Relaxed structures from a DFT study of Sc on Nb's site at the 1/2⟨111⟩ screw dislocation in Nb (Im-3m)

They can include metastable forms and reference structures, such as a clean host or a free molecule. Learned potentials proposed many of the starting structures, and made any amorphous part.

The defect in the dipole's cell (Nb404Sc), relaxed in PBEsol with the first 222 atoms held:
405
Lattice="20.0833 -20.8592 1.4861 20.0833 20.8592 -1.4861 0 0 8.5031" pbc="T T T"
Nb 20.99 17.399 -1.175
Nb 27.617 10.427 -0.593
Nb 15.645 8.146 -0.403
Nb 23.69 12.772 -0.394
Nb 19.699 5.807 -0.261
Nb 19.711 10.424 -0.332
Nb 19.703 15.042 -0.294
Nb 15.62 3.591 -0.241
Nb 6.013 5.881 -0.106
Nb 15.473 -1.025 0.122
Nb 10.142 3.651 0.221
Nb 10.147 8.156 0.206
Nb 4.822 -1.022 0.353
Nb 26.31 12.783 0.428
Nb 14.277 5.873 0.534
Nb 11.457 -8.085 0.644
Nb 11.462 -3.385 0.558
Nb 18.362 8.129 0.621
Nb 22.372 10.425 0.586
Nb 18.365 12.718 0.604
Nb 22.359 15.099 0.624
Nb 8.775 1.329 0.714
Nb 4.669 3.598 0.686
Nb 18.316 3.533 0.764
Nb 7.535 -5.726 0.917
Nb 14.212 1.311 0.86
Nb 8.76 5.883 1.038
Nb 18.024 -5.757 1.225
Nb 3.562 -3.392 1.203
Nb 7.447 -1.036 1.178
Nb 18.022 -15.104 1.255
Nb 22.016 -12.722 1.275
Nb 18.009 -10.43 1.293
Nb 14.088 -3.372 1.294
Nb 12.903 8.155 1.34
Nb 14.072 -8.076 1.438
Nb 25.001 10.426 1.438
Nb 3.401 1.272 1.47
Nb 12.898 3.611 1.486
Nb 17.011 10.423 1.508
Nb 24.991 15.132 1.475
Nb 17.003 5.857 1.586
Nb 21.045 8.102 1.573
Nb 21.047 12.747 1.558
Nb 10.149 -10.432 1.682
Nb 10.148 -5.739 1.67
Nb 10.145 -1.034 1.655
Nb 20.99 17.399 1.659
Nb 16.892 1.268 1.823
Nb 7.389 3.617 1.793
Nb 20.809 -19.681 2.008
Nb 6.207 -3.37 2.03
Nb 16.736 -3.391 2.119
Nb 12.847 -1.041 2.131
Nb 20.678 -15.047 2.173
Nb 20.67 -10.429 2.211
Nb 11.53 5.879 2.225
Nb 27.617 10.427 2.242
Nb 16.691 -12.777 2.273
Nb 24.733 -12.705 2.3
Nb 16.692 -8.084 2.259
Nb 2.158 -1.094 2.29
Nb 12.761 -5.727 2.421
Nb 6.077 1.315 2.434
Nb 15.645 8.146 2.431
Nb 23.69 12.772 2.44
Nb 12.764 -10.432 2.472
Nb 19.711 10.424 2.502
Nb 19.703 15.042 2.541
Nb 11.511 1.324 2.578
Nb 15.62 3.591 2.593
Nb 19.699 5.807 2.573
Nb 8.84 -8.084 2.707
Nb 6.013 5.881 2.729
Nb 8.831 -3.384 2.768
Nb 15.473 -1.025 2.956
Nb 10.147 8.156 3.04
Nb 19.392 -17.403 3.054
Nb 19.336 -8.107 3.14
Nb 10.142 3.651 3.055
Nb 23.371 -14.994 3.162
Nb 19.334 -12.752 3.156
Nb 15.388 -5.726 3.211
Nb 4.822 -1.022 3.187
Nb 15.38 -10.431 3.275
Nb 26.31 12.783 3.262
Nb 27.473 -12.699 3.39
Nb 11.462 -3.385 3.392
Nb 14.277 5.873 3.369
Nb 22.372 10.425 3.42
Nb 18.365 12.718 3.439
Nb 11.457 -8.085 3.478
Nb 8.775 1.329 3.548
Nb 4.669 3.598 3.52
Nb 18.362 8.129 3.456
Nb 22.359 15.099 3.459
Nb 18.316 3.533 3.599
Nb 14.212 1.311 3.694
Nb 7.535 -5.726 3.752
Nb 8.76 5.883 3.872
Nb 22.059 -17.322 4
Nb 3.562 -3.392 4.038
Nb 7.447 -1.036 4.012
Nb 18.022 -15.104 4.089
Nb 22.016 -12.722 4.109
Nb 18.009 -10.43 4.128
Nb 18.024 -5.757 4.059
Nb 14.088 -3.372 4.128
Nb 12.903 8.155 4.175
Nb 14.072 -8.076 4.272
Nb 3.401 1.272 4.305
Nb 12.898 3.611 4.321
Nb 17.011 10.423 4.342
Nb 25.001 10.426 4.272
Nb 24.991 15.132 4.309
Nb 17.003 5.857 4.421
Nb 21.044 8.102 4.407
Nb 21.047 12.747 4.392
Nb 10.149 -10.432 4.517
Nb 10.148 -5.739 4.504
Nb 10.145 -1.034 4.489
Nb 20.99 17.399 4.494
Nb 7.389 3.617 4.627
Nb 16.892 1.268 4.657
Nb 20.809 -19.681 4.843
Nb 6.207 -3.37 4.864
Nb 20.678 -15.047 5.007
Nb 20.67 -10.429 5.046
Nb 16.736 -3.391 4.953
Nb 12.847 -1.041 4.966
Nb 16.691 -12.777 5.107
Nb 24.733 -12.705 5.135
Nb 16.692 -8.084 5.093
Nb 2.158 -1.094 5.124
Nb 11.53 5.879 5.059
Nb 27.617 10.427 5.076
Nb 12.764 -10.432 5.306
Nb 12.761 -5.727 5.255
Nb 6.077 1.315 5.268
Nb 15.645 8.146 5.265
Nb 19.711 10.424 5.336
Nb 23.69 12.772 5.275
Nb 11.511 1.324 5.412
Nb 15.62 3.591 5.428
Nb 19.699 5.807 5.407
Nb 19.703 15.042 5.375
Nb 8.84 -8.084 5.541
Nb 8.831 -3.384 5.602
Nb 6.013 5.881 5.563
Nb 15.473 -1.025 5.79
Nb 19.392 -17.404 5.888
Nb 10.142 3.651 5.89
Nb 10.147 8.156 5.874
Nb 23.371 -14.994 5.996
Nb 19.334 -12.752 5.99
Nb 19.336 -8.107 5.975
Nb 15.388 -5.726 6.045
Nb 4.822 -1.022 6.022
Nb 15.38 -10.431 6.11
Nb 26.31 12.783 6.096
Nb 27.473 -12.699 6.225
Nb 11.462 -3.385 6.226
Nb 14.277 5.873 6.203
Nb 11.457 -8.085 6.313
Nb 18.362 8.129 6.29
Nb 22.372 10.425 6.254
Nb 18.365 12.718 6.273
Nb 22.359 15.099 6.293
Nb 8.775 1.329 6.382
Nb 18.316 3.533 6.433
Nb 4.669 3.598 6.355
Nb 14.212 1.311 6.529
Nb 7.535 -5.726 6.586
Nb 8.76 5.883 6.706
Nb 22.059 -17.322 6.834
Nb 7.447 -1.036 6.847
Nb 18.022 -15.104 6.923
Nb 22.016 -12.722 6.943
Nb 18.024 -5.757 6.894
Nb 3.562 -3.392 6.872
Nb 18.009 -10.43 6.962
Nb 14.088 -3.372 6.962
Nb 12.903 8.155 7.009
Nb 14.072 -8.075 7.106
Nb 3.401 1.272 7.139
Nb 25.001 10.426 7.107
Nb 24.991 15.132 7.143
Nb 12.898 3.611 7.155
Nb 21.045 8.102 7.242
Nb 17.011 10.423 7.177
Nb 21.047 12.747 7.226
Nb 10.148 -5.739 7.339
Nb 10.145 -1.034 7.324
Nb 17.003 5.857 7.255
Nb 10.149 -10.432 7.351
Nb 16.892 1.268 7.491
Nb 7.389 3.617 7.461
Nb 20.809 -19.681 7.677
Nb 6.207 -3.37 7.699
Nb 20.678 -15.047 7.841
Nb 16.736 -3.391 7.787
Nb 12.847 -1.041 7.8
Nb 16.691 -12.777 7.942
Nb 20.67 -10.429 7.88
Nb 16.692 -8.084 7.927
Nb 11.53 5.879 7.894
Nb 24.733 -12.705 7.969
Nb 2.158 -1.094 7.958
Nb 12.764 -10.432 8.14
Nb 12.761 -5.727 8.089
Nb 6.077 1.315 8.103
Nb 11.511 1.324 8.247
Nb 8.84 -8.084 8.375
Nb 8.831 -3.384 8.437
Nb 19.392 -17.403 8.723
Nb 23.371 -14.994 8.831
Nb 19.334 -12.752 8.824
Nb 19.336 -8.107 8.809
Nb 15.38 -10.431 8.944
Nb 15.388 -5.726 8.88
Nb 27.473 -12.699 9.059
Nb 22.059 -17.322 9.669
Nb 11.529 10.422 -0.65
Nb 23.689 8.081 -0.381
Nb 15.652 12.698 -0.417
Nb 34.176 3.366 -0.153
Nb 19.568 1.177 -0.068
Nb 19.572 19.677 -0.129
Nb 30.242 1.052 0.196
Nb 30.235 5.737 0.202
Nb 27.481 -3.657 0.422
Nb 36.98 -1.273 0.412
Nb 26.31 8.072 0.438
Nb 14.28 10.422 0.453
Nb 26.288 3.379 0.58
Nb 22.357 5.754 0.65
Nb 32.925 1.036 0.702
Nb 36.82 3.387 0.675
Nb 18.323 17.319 0.714
Nb 31.629 -5.898 0.857
Nb 22.239 1.088 0.857
Nb 26.175 -1.312 1.014
Nb 18.139 -1.094 1.016
Nb 32.847 5.721 0.959
Nb 22.061 -3.542 1.113
Nb 35.716 -3.604 1.199
Nb 31.622 -1.32 1.207
Nb 28.926 8.083 1.232
Nb 22.018 -8.135 1.258
Nb 28.923 3.379 1.299
Nb 12.911 12.693 1.334
Nb 14.072 -12.788 1.45
Nb 26.102 -10.429 1.429
Nb 26.098 -5.889 1.356
Nb 35.559 1.02 1.526
Nb 24.994 5.722 1.493
Nb 17.012 14.989 1.555
Nb 30.238 -8.17 1.686
Nb 30.262 -3.682 1.69
Nb 24.903 1.021 1.745
Nb 20.986 3.454 1.701
Nb 20.813 -1.184 1.943
Nb 31.553 3.383 1.938
Nb 34.375 -5.889 1.995
Nb 31.542 8.079 2.005
Nb 20.681 -5.814 2.141
Nb 24.763 -3.601 2.117
Nb 28.886 -1.373 2.2
Nb 11.529 10.424 2.185
Nb 24.736 -8.15 2.284
Nb 34.308 -1.319 2.288
Nb 27.624 5.728 2.286
Nb 38.225 1.091 2.425
Nb 15.649 12.698 2.418
Nb 28.856 -10.434 2.538
Nb 28.857 -5.897 2.506
Nb 27.538 1.023 2.549
Nb 23.688 8.082 2.452
Nb 23.641 3.389 2.586
Nb 34.177 3.366 2.683
Nb 19.573 19.676 2.706
Nb 19.569 1.177 2.765
Nb 32.998 -3.625 2.942
Nb 23.487 -1.275 2.883
Nb 19.393 -3.457 3.008
Nb 30.243 1.032 3.025
Nb 30.235 5.732 3.035
Nb 23.375 -5.86 3.131
Nb 15.39 -15.137 3.237
Nb 23.37 -10.428 3.206
Nb 27.483 -3.63 3.245
Nb 36.983 -1.274 3.245
Nb 26.309 8.073 3.271
Nb 14.281 10.419 3.287
Nb 27.479 -8.162 3.38
Nb 26.292 3.373 3.402
Nb 32.929 1.029 3.535
Nb 36.821 3.387 3.51
Nb 22.357 5.756 3.483
Nb 18.323 17.318 3.549
Nb 31.628 -5.892 3.693
Nb 22.241 1.09 3.691
Nb 26.155 -1.31 3.839
Nb 32.848 5.721 3.794
Nb 22.064 -3.54 3.946
Nb 18.139 -1.093 3.85
Nb 35.714 -3.601 4.035
Nb 31.615 -1.331 4.031
Nb 22.019 -8.135 4.092
Nb 28.918 3.383 4.133
Nb 28.925 8.081 4.065
Nb 26.102 -5.877 4.187
Nb 12.909 12.696 4.167
Nb 14.072 -12.788 4.285
Nb 26.102 -10.428 4.264
Nb 24.993 5.725 4.326
Nb 35.561 1.019 4.36
Nb 17.014 14.99 4.389
Nb 30.234 -8.164 4.517
Nb 30.233 -3.648 4.523
Nb 20.985 3.455 4.535
Nb 24.899 1.032 4.574
Nb 34.377 -5.886 4.825
Nb 20.811 -1.183 4.778
Nb 31.551 3.381 4.77
Nb 31.542 8.078 4.839
Nb 28.846 -1.296 4.909
Nb 20.68 -5.812 4.974
Nb 24.759 -3.591 4.961
Nb 11.528 10.424 5.018
Nb 24.736 -8.148 5.12
Nb 34.311 -1.318 5.119
Nb 27.62 5.728 5.117
Nb 28.85 -5.887 5.336
Nb 38.225 1.089 5.259
Nb 23.689 8.081 5.286
Nb 15.65 12.7 5.251
Nb 28.855 -10.432 5.372
Nb 27.524 1.066 5.385
Nb 23.639 3.395 5.418
Nb 34.177 3.363 5.516
Nb 19.573 19.676 5.54
Nb 19.568 1.178 5.6
Nb 23.478 -1.27 5.715
Nb 32.996 -3.618 5.777
Nb 19.393 -3.457 5.843
Nb 30.257 1.037 5.848
Nb 30.233 5.736 5.87
Nb 23.37 -10.428 6.04
Nb 23.373 -5.861 5.963
Nb 15.391 -15.137 6.072
Nb 27.49 -3.615 6.07
Nb 36.981 -1.275 6.079
Nb 26.31 8.075 6.106
Nb 14.28 10.423 6.12
Nb 27.475 -8.161 6.214
Nb 26.287 3.378 6.239
Nb 36.82 3.387 6.344
Nb 22.356 5.755 6.318
Nb 32.934 1.022 6.366
Nb 18.324 17.319 6.384
Nb 31.632 -5.898 6.517
Nb 22.238 1.092 6.527
Nb 32.848 5.719 6.627
Nb 26.14 -1.301 6.665
Nb 18.139 -1.094 6.685
Nb 22.062 -3.542 6.784
Nb 22.018 -8.135 6.927
Nb 35.717 -3.602 6.868
Nb 31.623 -1.341 6.86
Nb 28.926 8.083 6.9
Nb 26.103 -5.874 7.023
Nb 28.921 3.389 6.968
Nb 12.913 12.689 7.005
Nb 14.072 -12.789 7.119
Nb 26.101 -10.429 7.098
Nb 35.56 1.019 7.196
Nb 24.991 5.728 7.159
Nb 17.014 14.99 7.224
Nb 30.278 -3.719 7.35
Nb 30.234 -8.167 7.353
Nb 24.898 1.033 7.41
Nb 20.984 3.454 7.37
Nb 20.809 -1.184 7.614
Nb 31.55 3.378 7.602
Nb 34.377 -5.887 7.662
Nb 31.543 8.079 7.673
Nb 20.679 -5.814 7.809
Nb 24.761 -3.595 7.791
Sc 28.872 -1.328 7.806
Nb 24.734 -8.153 7.951
Nb 34.304 -1.319 7.959
Nb 27.623 5.73 7.953
Nb 38.225 1.089 8.093
Nb 28.855 -10.435 8.206
Nb 28.858 -5.899 8.174
Nb 27.501 1.095 8.222
Nb 23.64 3.389 8.254
Nb 23.491 -1.275 8.55
Nb 33.003 -3.625 8.611
Nb 19.392 -3.458 8.677
Nb 23.372 -5.861 8.795
Nb 15.391 -15.137 8.906
Nb 23.37 -10.427 8.875
Nb 27.479 -8.165 9.047

The defect in the dipole's cell (Nb404Sc), relaxed in PBEsol with the first 222 atoms held:
405
Lattice="20.0833 -20.8592 1.4861 20.0833 20.8592 -1.4861 0 0 8.5031" pbc="T T T"
Nb 20.99 17.399 -1.175
Nb 27.617 10.427 -0.593
Nb 15.645 8.146 -0.403
Nb 23.689 8.079 -0.38
Nb 15.648 12.7 -0.422
Nb 23.69 12.772 -0.394
Nb 19.711 10.424 -0.332
Nb 19.703 15.042 -0.294
Nb 34.175 3.365 -0.151
Nb 15.62 3.591 -0.241
Nb 6.013 5.881 -0.106
Nb 19.572 19.676 -0.13
Nb 10.142 3.651 0.221
Nb 36.981 -1.276 0.408
Nb 4.822 -1.022 0.353
Nb 26.309 8.07 0.441
Nb 26.31 12.783 0.428
Nb 14.277 5.873 0.534
Nb 14.278 10.423 0.451
Nb 11.457 -8.085 0.644
Nb 11.462 -3.385 0.558
Nb 18.362 8.129 0.621
Nb 22.372 10.425 0.586
Nb 18.365 12.718 0.604
Nb 22.359 15.099 0.624
Nb 8.775 1.329 0.714
Nb 36.821 3.387 0.676
Nb 4.669 3.598 0.686
Nb 18.322 17.317 0.713
Nb 7.535 -5.726 0.917
Nb 14.212 1.311 0.86
Nb 32.847 5.721 0.962
Nb 8.76 5.883 1.038
Nb 3.562 -3.392 1.203
Nb 7.447 -1.036 1.178
Nb 28.925 8.08 1.235
Nb 18.022 -15.104 1.255
Nb 12.903 8.155 1.34
Nb 14.072 -8.076 1.438
Nb 25.001 10.426 1.438
Nb 14.071 -12.788 1.451
Nb 35.56 1.017 1.526
Nb 3.401 1.272 1.47
Nb 12.898 3.611 1.486
Nb 17.011 10.423 1.508
Nb 24.991 15.132 1.475
Nb 17.003 5.857 1.586
Nb 21.045 8.102 1.573
Nb 21.047 12.747 1.558
Nb 17.01 14.989 1.551
Nb 10.149 -10.432 1.682
Nb 10.148 -5.739 1.67
Nb 10.145 -1.034 1.655
Nb 20.99 17.399 1.659
Nb 7.389 3.617 1.793
Nb 20.809 -19.681 2.008
Nb 6.207 -3.37 2.03
Nb 31.542 8.079 2.007
Nb 12.847 -1.041 2.131
Nb 20.678 -15.047 2.173
Nb 11.53 5.879 2.225
Nb 27.617 10.427 2.242
Nb 16.691 -12.777 2.273
Nb 2.158 -1.094 2.29
Nb 12.761 -5.727 2.421
Nb 38.224 1.089 2.424
Nb 6.077 1.315 2.434
Nb 15.645 8.146 2.431
Nb 15.648 12.7 2.413
Nb 23.69 12.772 2.44
Nb 12.764 -10.432 2.472
Nb 23.689 8.079 2.455
Nb 19.711 10.424 2.502
Nb 19.703 15.042 2.541
Nb 11.511 1.324 2.578
Nb 15.62 3.591 2.593
Nb 8.84 -8.084 2.707
Nb 34.175 3.365 2.683
Nb 6.013 5.881 2.729
Nb 19.572 19.676 2.705
Nb 8.831 -3.384 2.768
Nb 19.392 -17.403 3.054
Nb 10.142 3.651 3.055
Nb 15.39 -15.137 3.239
Nb 23.371 -14.994 3.162
Nb 36.981 -1.276 3.243
Nb 4.822 -1.022 3.187
Nb 15.38 -10.431 3.275
Nb 26.309 8.07 3.276
Nb 14.278 10.423 3.285
Nb 26.31 12.783 3.262
Nb 11.462 -3.385 3.392
Nb 14.277 5.873 3.369
Nb 22.372 10.425 3.42
Nb 18.365 12.718 3.439
Nb 11.457 -8.085 3.478
Nb 8.775 1.329 3.548
Nb 36.821 3.387 3.51
Nb 4.669 3.598 3.52
Nb 18.362 8.129 3.456
Nb 22.359 15.099 3.459
Nb 18.322 17.317 3.547
Nb 14.212 1.311 3.694
Nb 7.535 -5.726 3.752
Nb 32.847 5.721 3.796
Nb 8.76 5.883 3.872
Nb 22.059 -17.322 4
Nb 3.562 -3.392 4.038
Nb 7.447 -1.036 4.012
Nb 18.022 -15.104 4.089
Nb 28.925 8.08 4.069
Nb 12.903 8.155 4.175
Nb 14.071 -12.788 4.286
Nb 14.072 -8.076 4.272
Nb 3.401 1.272 4.305
Nb 12.898 3.611 4.321
Nb 17.011 10.423 4.342
Nb 25.001 10.426 4.272
Nb 24.991 15.132 4.309
Nb 35.56 1.017 4.36
Nb 17.003 5.857 4.421
Nb 21.044 8.102 4.407
Nb 21.047 12.747 4.392
Nb 17.01 14.989 4.386
Nb 10.149 -10.432 4.517
Nb 10.148 -5.739 4.504
Nb 10.145 -1.034 4.489
Nb 20.99 17.399 4.494
Nb 7.389 3.617 4.627
Nb 20.809 -19.681 4.843
Nb 31.542 8.079 4.841
Nb 6.207 -3.37 4.864
Nb 20.678 -15.047 5.007
Nb 12.847 -1.041 4.966
Nb 16.691 -12.777 5.107
Nb 2.158 -1.094 5.124
Nb 11.53 5.879 5.059
Nb 27.617 10.427 5.076
Nb 15.648 12.7 5.247
Nb 12.764 -10.432 5.306
Nb 12.761 -5.727 5.255
Nb 38.224 1.089 5.258
Nb 6.077 1.315 5.268
Nb 15.645 8.146 5.265
Nb 23.689 8.079 5.289
Nb 19.711 10.424 5.336
Nb 23.69 12.772 5.275
Nb 11.511 1.324 5.412
Nb 15.62 3.591 5.428
Nb 19.703 15.042 5.375
Nb 8.84 -8.084 5.541
Nb 34.175 3.365 5.518
Nb 19.572 19.676 5.539
Nb 8.831 -3.384 5.602
Nb 6.013 5.881 5.563
Nb 19.392 -17.404 5.888
Nb 10.142 3.651 5.89
Nb 23.371 -14.994 5.996
Nb 4.822 -1.022 6.022
Nb 15.39 -15.137 6.073
Nb 15.38 -10.431 6.11
Nb 36.981 -1.276 6.077
Nb 26.309 8.07 6.11
Nb 14.278 10.423 6.12
Nb 26.31 12.783 6.096
Nb 11.462 -3.385 6.226
Nb 14.277 5.873 6.203
Nb 11.457 -8.085 6.313
Nb 36.821 3.387 6.344
Nb 18.362 8.129 6.29
Nb 22.372 10.425 6.254
Nb 18.365 12.718 6.273
Nb 22.359 15.099 6.293
Nb 8.775 1.329 6.382
Nb 4.669 3.598 6.355
Nb 18.322 17.317 6.382
Nb 14.212 1.311 6.529
Nb 7.535 -5.726 6.586
Nb 32.847 5.721 6.63
Nb 8.76 5.883 6.706
Nb 22.059 -17.322 6.834
Nb 7.447 -1.036 6.847
Nb 18.022 -15.104 6.923
Nb 3.562 -3.392 6.872
Nb 28.925 8.08 6.903
Nb 12.903 8.155 7.009
Nb 14.071 -12.788 7.12
Nb 14.072 -8.075 7.106
Nb 3.401 1.272 7.139
Nb 25.001 10.426 7.107
Nb 24.991 15.132 7.143
Nb 35.56 1.017 7.195
Nb 12.898 3.611 7.155
Nb 21.045 8.102 7.242
Nb 17.011 10.423 7.177
Nb 21.047 12.747 7.226
Nb 17.01 14.989 7.22
Nb 10.148 -5.739 7.339
Nb 10.145 -1.034 7.324
Nb 17.003 5.857 7.255
Nb 10.149 -10.432 7.351
Nb 7.389 3.617 7.461
Nb 20.809 -19.681 7.677
Nb 6.207 -3.37 7.699
Nb 31.542 8.079 7.675
Nb 20.678 -15.047 7.841
Nb 12.847 -1.041 7.8
Nb 16.691 -12.777 7.942
Nb 11.53 5.879 7.894
Nb 2.158 -1.094 7.958
Nb 12.764 -10.432 8.14
Nb 12.761 -5.727 8.089
Nb 38.224 1.089 8.092
Nb 6.077 1.315 8.103
Nb 11.511 1.324 8.247
Nb 8.84 -8.084 8.375
Nb 8.831 -3.384 8.437
Nb 19.392 -17.403 8.723
Nb 23.371 -14.994 8.831
Nb 15.39 -15.137 8.907
Nb 15.38 -10.431 8.944
Nb 22.059 -17.322 9.669
Nb 11.53 10.424 -0.652
Nb 19.699 5.808 -0.262
Nb 19.562 1.182 -0.071
Nb 15.471 -1.025 0.123
Nb 30.236 1.027 0.225
Nb 30.235 5.733 0.21
Nb 10.149 8.154 0.208
Nb 27.527 -3.634 0.417
Nb 26.297 3.372 0.582
Nb 32.936 1.032 0.701
Nb 22.357 5.755 0.652
Nb 31.629 -5.889 0.843
Nb 18.315 3.535 0.762
Nb 22.236 1.106 0.864
Nb 26.156 -1.328 1.003
Nb 18.132 -1.091 1.018
Nb 22.068 -3.536 1.108
Nb 18.019 -5.761 1.226
Nb 35.714 -3.601 1.192
Nb 31.606 -1.332 1.162
Nb 22.015 -12.723 1.275
Nb 18.009 -10.431 1.294
Nb 22.012 -8.148 1.267
Nb 26.108 -5.892 1.347
Nb 14.088 -3.372 1.294
Nb 28.921 3.377 1.32
Nb 12.913 12.693 1.324
Nb 26.107 -10.439 1.434
Nb 24.994 5.723 1.502
Nb 30.244 -8.165 1.68
Nb 30.249 -3.656 1.671
Nb 20.988 3.453 1.699
Nb 24.911 1.027 1.752
Nb 16.889 1.27 1.823
Nb 20.804 -1.181 1.944
Nb 31.551 3.378 1.946
Nb 34.371 -5.884 1.985
Nb 20.68 -5.813 2.138
Nb 16.737 -3.393 2.12
Nb 28.867 -1.33 2.129
Nb 20.671 -10.428 2.211
Nb 24.762 -3.605 2.171
Nb 11.527 10.425 2.184
Nb 24.733 -12.709 2.302
Nb 24.743 -8.158 2.284
Nb 16.69 -8.086 2.26
Nb 34.304 -1.319 2.278
Nb 27.623 5.722 2.292
Nb 28.858 -10.432 2.539
Nb 28.857 -5.891 2.491
Nb 27.536 1.032 2.571
Nb 23.649 3.395 2.593
Nb 19.698 5.811 2.571
Nb 19.565 1.179 2.768
Nb 32.994 -3.62 2.921
Nb 23.484 -1.269 2.882
Nb 19.391 -3.459 3.008
Nb 15.472 -1.025 2.957
Nb 30.235 5.733 3.043
Nb 10.15 8.152 3.041
Nb 19.334 -8.106 3.144
Nb 23.376 -5.871 3.139
Nb 30.235 1.028 3.06
Nb 19.333 -12.754 3.156
Nb 23.373 -10.43 3.21
Nb 15.388 -5.725 3.212
Nb 27.489 -3.623 3.238
Nb 27.477 -12.701 3.395
Nb 27.486 -8.166 3.377
Nb 26.296 3.367 3.416
Nb 32.935 1.032 3.535
Nb 22.356 5.754 3.484
Nb 18.316 3.536 3.596
Nb 31.625 -5.886 3.678
Nb 22.239 1.099 3.693
Nb 26.167 -1.307 3.837
Nb 22.057 -3.535 3.943
Nb 18.139 -1.091 3.85
Nb 35.714 -3.601 4.026
Nb 31.604 -1.334 3.995
Nb 22.014 -12.724 4.109
Nb 18.009 -10.432 4.127
Nb 22.017 -8.135 4.097
Nb 18.024 -5.76 4.058
Nb 14.087 -3.372 4.128
Nb 26.107 -5.883 4.187
Nb 28.922 3.38 4.155
Nb 12.911 12.695 4.157
Nb 26.102 -10.433 4.263
Nb 24.994 5.726 4.335
Nb 30.243 -8.159 4.508
Nb 30.239 -3.653 4.501
Nb 20.988 3.456 4.535
Nb 24.904 1.029 4.587
Nb 16.888 1.27 4.656
Nb 34.37 -5.883 4.819
Nb 20.808 -1.175 4.782
Nb 31.551 3.379 4.78
Nb 24.759 -3.587 4.904
Nb 20.67 -10.428 5.047
Nb 20.683 -5.814 4.982
Nb 16.738 -3.392 4.955
Nb 28.869 -1.33 4.969
Nb 11.529 10.424 5.016
Nb 24.733 -12.708 5.135
Nb 24.733 -8.156 5.122
Nb 16.69 -8.085 5.092
Nb 34.305 -1.319 5.113
Nb 27.623 5.722 5.126
Nb 28.86 -5.884 5.327
Nb 28.856 -10.429 5.375
Nb 27.54 1.046 5.4
Nb 23.646 3.397 5.422
Nb 19.698 5.81 5.406
Nb 19.563 1.185 5.598
Nb 23.483 -1.261 5.723
Nb 32.992 -3.619 5.755
Nb 19.381 -3.457 5.839
Nb 15.472 -1.026 5.791
Nb 30.239 1.028 5.893
Nb 30.235 5.734 5.878
Nb 10.148 8.156 5.874
Nb 19.333 -12.754 5.99
Nb 23.368 -10.436 6.041
Nb 19.331 -8.11 5.976
Nb 23.384 -5.859 5.974
Nb 15.388 -5.726 6.046
Nb 27.472 -3.619 6.073
Nb 27.475 -12.701 6.227
Nb 27.49 -8.172 6.207
Nb 26.295 3.374 6.252
Nb 22.357 5.757 6.32
Nb 32.936 1.033 6.37
Nb 18.314 3.536 6.43
Nb 31.63 -5.887 6.513
Nb 22.239 1.099 6.526
Nb 26.184 -1.266 6.658
Nb 18.136 -1.089 6.688
Nb 22.016 -3.527 6.764
Nb 31.606 -1.333 6.83
Nb 22.014 -12.725 6.944
Nb 22.017 -8.135 6.929
Nb 18.021 -5.762 6.897
Nb 35.714 -3.601 6.86
Nb 18.008 -10.432 6.962
Nb 26.142 -5.962 7.004
Nb 14.088 -3.372 6.962
Nb 28.923 3.381 6.989
Nb 12.913 12.695 6.993
Nb 26.102 -10.439 7.103
Nb 24.995 5.725 7.17
Nb 30.244 -8.162 7.348
Nb 30.24 -3.655 7.332
Nb 24.906 1.035 7.42
Nb 20.985 3.46 7.365
Nb 16.887 1.27 7.491
Nb 20.799 -1.172 7.612
Nb 31.551 3.379 7.615
Nb 34.373 -5.883 7.653
Nb 20.678 -5.816 7.812
Sc 24.766 -3.598 7.79
Nb 16.735 -3.393 7.791
Nb 28.871 -1.329 7.801
Nb 20.667 -10.433 7.877
Nb 16.689 -8.087 7.928
Nb 34.305 -1.319 7.947
Nb 24.733 -12.711 7.97
Nb 24.739 -8.166 7.956
Nb 27.624 5.723 7.961
Nb 28.86 -10.437 8.211
Nb 28.864 -5.894 8.163
Nb 27.534 1.034 8.243
Nb 23.649 3.396 8.256
Nb 32.996 -3.619 8.59
Nb 23.439 -1.201 8.566
Nb 19.393 -3.46 8.677
Nb 19.334 -12.753 8.825
Nb 19.33 -8.109 8.808
Nb 23.354 -5.917 8.826
Nb 23.373 -10.436 8.873
Nb 15.387 -5.726 8.881
Nb 27.485 -8.169 9.048
Nb 27.476 -12.703 9.062
